Calculated properties

We ran PBEsol on HSE06 geometries on the (Mg(Si)–V(C)) defect complex in 4H-carborundum [P63mc] (4H polytype, charge +1, spin 1/2, on the hexagonal site of Si and the quasi-cubic site of C, about C1 symmetry, nucleus: C with 4 Si at 1.88 to 1.89 Å, 2.91 Å from the atom with the most spin, the 3rd highest in isotropic coupling's size of 3 such) and found that its ¹³C Fermi contact term a is 6.83 MHz, its axial component b of the carbon-13 hyperfine tensor (A∥ = a + 2b) is 5.65 MHz and its ∫(ρ↑ − ρ↓) dV over the atom's Voronoi cell is 0.053 electrons.